First-principles data

| Compound | System | Method | Remark | Result |
|---|---|---|---|---|
| otherwise adsorbate-free InN(10-10) surface | reaction CH3* → CH2* + H* (decomposition of an adsorbed fragment; the group's H moves to a surface N atom that is three or more bonds from its site, and its C atom bonds to a surface In atom that is two bonds from its site) at two bonded surface atoms (In-CH3 and N-H), A = 1.61 nm² per surface cell | r2SCAN+rVV10 | this method missed its lab check on barriers; its electronic state is in doubt; the path was followed in a higher electronic state | Ea 1.27 eV; reverse barrier 1.10 eV |
| amorphous SiO2 with 4.1 OH per nm² | reaction O-SiHCl2* + H2O → O-SiHCl(OH)* + HCl (co-reactant's ligand exchange; following O-H* + SiHCl3 → O-SiHCl2* + HCl; the grafted Si is bonded to one O of the surface), 1.45 nm² cell | ωB97M-V//r2SCAN+rVV10 with a CCSD(T) cluster correction | r2SCAN+rVV10 missed its lab check on barriers; one patch of a glass that a learned potential made | highest minimum-to-saddle barrier 0.76 eV; ETS relative to separated reactants 0.24 eV; activation energy of the reverse step, largest rise from a minimum to a saddle 0.83 eV |
| Si(100)-(2×1), with one F on each dimer atom | etch step (*O)(*Si)(*SiF)SiF + F(g) → (*O)(*Si)SiF2 + *SiF• (F• breaking the Si-Si dimer bond; O inserted in one of its back bonds), 1.18 nm² cell | r2SCAN+rVV10 | this method missed its lab check on barriers; no saddle was found; semilocal DFT tends to lower or remove radicals' barriers | ETS − EIS 0.00 eV |
| rutile SnO₂(110), hydroxylated with 4.7 terminal OH/nm² and 4.7 bridging OH/nm² | reaction O-H* + SnCl2 → O-SnCl* + HCl (first ligand exchange), A = 1.29 nm² per surface cell | rev-vdW-DF2//r2SCAN+rVV10 | r2SCAN+rVV10 missed its lab check on barriers; a lower path may exist; other bonds change too; sensitive to the slab's thickness | activation energy from the adsorbed state 0.95 eV; energetic span of the reaction path, desorption included (largest rise from any state to a later one) 1.29 eV |
| bare monoclinic HfO₂(-111) | reaction TiCl4 → TiCl3* + Cl* (dissociative adsorption), in-plane supercell area of 1.31 nm² | HSE06-D3(BJ)//r2SCAN+rVV10 | r2SCAN+rVV10 missed its lab check on barriers | activation energy from the adsorbed state 0.33 eV; TS energy relative to isolated reactants -3.06 eV; reverse barrier 0.25 eV |
| amorphous Si₂N₂O surface with 1.7 NH₂/nm², 3.4 OH/nm² and 3.4 NH/nm² | etch step (*O)2Si(OH)2 + H2O(g) → (*O)Si(OH)3 + *OH (H2O breaking the Si-O back bond; once the site has reacted with 1 H2O), Si site with initial Si-O bond lengths of 1.60, 1.63, 1.63 and 1.63 Å, cleavage of the 1.60 Å bond, 1.18 nm² surface cell | RPBE//r2SCAN+rVV10 | r2SCAN+rVV10 missed its lab check on barriers; its edge-sharing tetrahedra may be unusually reactive; one patch of a glass that a learned potential made; one site of one small amorphous model; the surface is metastable, as it has a lower form | activation energy from the adsorbed state 1.54 eV; TS energy relative to isolated reactants 1.11 eV; reverse barrier 1.93 eV |
| bare bixbyite Y2O3(111) | ligand transfer O* + NbCl5 → O-NbCl4* + Cl*, which hands Cl to a top Y atom (originally bonded to 5 O), 1.94 nm² cell | r2SCAN+rVV10 | not checked against measurements; a higher saddle may lie on the way; the ligand ends on another atom | activation energy from the adsorbed state 1.63 eV; transition state energy with respect to the separated reactants -2.47 eV; reverse barrier 1.85 eV |
| β-Si₃N₄(0001), surface coverage 6.0 NH₂ nm⁻² and 6.0 NH nm⁻² | reaction N-H* + CoCp(CO)2 → N-Co(CO)2* + CpH (first ligand exchange), A = 1.50 nm² per surface cell | HSE06-D3(BJ)//r2SCAN+rVV10 | r2SCAN+rVV10 missed its lab check on barriers | activation energy from the adsorbed state 2.33 eV; ETS relative to separated reactants 1.75 eV; reverse barrier from the adsorbed products 0.33 eV |
| bare a-Al₂O₃ | etch step *OH + *OH → *O + H2O(g) (H2O forming from OH and a neighbouring OH; once the site has reacted with 2 HCl), reacting O (initial bonds H 0.97, Al 1.85, Al 1.88, Al 2.40 Å, 0.97 Å bond broken), 1.11 nm² cell area | rev-vdW-DF2//r2SCAN+rVV10 | not checked against measurements; one patch of a glass that a learned potential made; the initial surface may have a lower form | Ea 1.41 eV; reverse barrier from the adsorbed products 0.22 eV |
| Si₀.₅Ge₀.₅(100) surface with OH on the Si atom and H on the Ge atom of every dimer, on alternating sides of the dimer row | etch step (*Ge)2(*GeH)Si(OH) + H2O(g) + H2O(g) → (*Ge)2Si(OH)2 + *GeH2 + H2O(g) (H2O breaking the Si-Ge dimer bond, with a second H2O as the proton's relay), reacting Si: initial d(Si-O) = 1.66 Å, d(Si-Ge) = 2.39, 2.39, 2.46 Å, 2.46 Å bond broken, 1.22 nm² supercell | r2SCAN+rVV10 | this method missed its lab check on barriers; a higher saddle may lie on the way; one random arrangement of the alloy | activation energy from the adsorbed state 1.07 eV; TS energy relative to isolated reactants -0.28 eV; reverse barrier from the adsorbed products 1.07 eV |
| Ge(100)-(2×1), with one OH and one H on each dimer, and every OH on the same side of the row | etch step (*Ge)2(*GeH)Ge(OH) + H2O(g) + H2O(g) → (*Ge)2Ge(OH)2 + *GeH2 + H2O(g) (H2O breaking the Ge-Ge dimer bond, with a second H2O as the proton's relay), at the Ge that starts bonded to O at 1.80, Ge at 2.44, Ge at 2.45 and Ge at 2.51 Å, whose 2.51 Å bond breaks, 1.28 nm² cell | HSE06-D3(BJ)//r2SCAN+rVV10 with a ωB97M-V cluster correction | r2SCAN+rVV10 missed its lab check on barriers; a higher saddle may lie on the way; the saddle covers only part of the step | activation energy from the adsorbed state 1.54 eV; TS energy relative to isolated reactants 0.23 eV; reverse barrier from the adsorbed products 0.95 eV |
| hydroxylated wurtzite ZnO(0001) facet with bridging OH groups at a density of 5.6 per square nanometre | reaction O-H* + O-ZnMe* → (O)2Zn* + CH4 (later ligand exchange; following O-H* + ZnMe2 → O-ZnMe* + CH4; the grafted Zn is bonded to one O and one OH of the surface), in-plane supercell area of 1.08 nm² | rev-vdW-DF2//r2SCAN+rVV10 | r2SCAN+rVV10 missed its lab check on barriers; may be largely strain; the polar slab has an unscreened field | Ea 1.47 eV; reverse barrier from the adsorbed products 0.66 eV |